Computed values

amorphous In-Zn oxide (In:Zn = 1:5), O atom (bonded to 5 Zn; 2.62 Å from the defect) at interstitial H (charge -1; as H on metal; nearest metals Zn at 1.6 Å, In at 2.1 Å, Zn at 2.6 Å, Zn at 3.2 Å and Zn at 3.2 Å) / LAK on r2SCAN geometries (remark: such values missed their lab check; a learned potential made the glass; usually not the lowest form at this charge) / ¹⁷O quadrupole coupling constant (C_Q) 2.35 MHz
amorphous Al2O3 layer between Ru(0001) electrodes, interface #2 / hybrid DFT (HSE06) (remark: one small model of the interface; run without spin; this method failed its lab check) / electron barrier height Φ_B,n at the electrode/oxide interface 2.00 eV
gas-phase dissociative ionization e⁻ + BMe(NH2)2 → BMe(NH2) + NH2⁺ + 2 e⁻ / PBE0-D3(BJ)//ωB97X-D3(BJ) (remark: not checked against measurements) / E_th (thermochemical, 0 K) 16.40 eV
interstitial F at the Σ7 (321)[-111] symmetric tilt grain boundary in CsCl-type RuAl, areal solute density 1.0 atoms/nm² / r2SCAN + Landauer transport (remark: this method missed its lab check on pure metals' clean boundaries; may not be converged) / excess specific resistance relative to the clean boundary -0.060 fΩ m² / RA 1.06 fΩ m² / R̄ 59.1 % / Landauer conductance per unit area 0.5584 ×10¹⁵ S/m²